Calculated properties

Compound	Space group	System	Method	Remark	Result
NiCo₂Ga₃	P4/mmm	-	PBEsol	-	bulk modulus K 192 GPa
KTaO₃	Pm3̄m	+2% uniaxial strain along [111], other dimensions held	r2SCAN	-	energy difference ΔE with respect to the unstrained lattice 5.443 meV atom⁻¹; uniaxial stress (+ tensile, − compressive) 6.769 GPa
Sn3GeO4	R3	-	r2SCAN	-	volume per atom 17.2 Å³ per atom
Ti₂CuGe	P4/mmm	+1% biaxial strain in the (001) plane	HSE06	-	softest optical mode frequency at q = 0 (negative if unstable) 120.6 cm⁻¹
HfWSi	Pnma	-	PET-OMAD-S (machine-learned potential)	-	bulk modulus K 193 GPa
HfNiSi2	P4/nmm	-	PET-OMat-S (machine-learned potential)	without LO-TO splitting	highest optical phonon frequency at Γ 378 cm⁻¹
GaAl2BP4	P3m1	-	GFN1-xTB (tight binding)	-	softest optical mode frequency at q = 0 (negative if unstable) 66.28 cm⁻¹
LaScGe₂	Amm2	-	TPSS	-	E_f -0.80 eV atom⁻¹
Al₃B₂As₅	Imm2	-	PET-OMat-S+D3(BJ) (machine-learned potential)	-	E_f -0.11 eV atom⁻¹
TiCoAl₂	P4/mmm	-	EAM (force field)	without LO-TO splitting	highest optical phonon frequency at Γ 318 cm⁻¹
TiNb	Cmmm	-	r2SCAN-L	-	volume per atom 17.4 Å³ per atom
Li₂HgSiS₂Se₂	C2	-	r2SCAN	without LO-TO splitting	highest optical phonon frequency at Γ 517 cm⁻¹